First-principles data

the study of adsorption in BEEF-vdW (on RPBE's structures) gives the (210) surface of NiPdSi (Pnma) (slab: large) a BEEF-vdW error estimate for E_ads(C) of 0.38 eV, a BEEF-vdW error estimate for E_ads(O) of 0.17 eV and a BEEF-vdW error estimate for the adsorption energy of carbon relative to that of oxygen of 0.43 eV.
r2SCAN+rVV10 gives Al5GeNa (P4/nmm) an E_f of -0.1 eV per atom.